Calculations on Rb2NaYH6 (Fm-3m, no. 225) with r2SCAN meta-GGA yield an E_form of -0.37 eV per atom.